Simulation summary

Q: What does PBEsol give for trigonal BIn2OV4 in P-3m1?
A: The theoretical band gap is 0.00 eV.

Q: What does optB88-vdW give for cubic potassium copper trichloride in Pm-3m (on the lattice of KCdCl3)?
A: The theoretical band gap is 0.00 eV.